First-principles data

According to CCSD(T)//ωB97X-D3(BJ), the unimolecular decomposition of CF2I(g) to CF2(g) and I(g) (remark: not checked against measurements) has a D_0 of 0.67 eV.
According to PBE0-D3(BJ)//ωB97X-D3(BJ), the unimolecular decomposition of SeBr2(g) to SeBr(g) and Br(g) (remark: not checked against measurements) has a D_0 of 2.05 eV.